Simulation summary

## orthorhombic Sc3As2S in Immm, #71, under an applied pressure of 15 GPa
LDA results
V/N: 16.4 Å³ per atom

## rhombohedral In3Al4P7 in R3m, #160, uniaxial strain ∥ [1-100]: +3.6%
PBEsol+D3(BJ) results
V/N: 22.5 Å³ per atom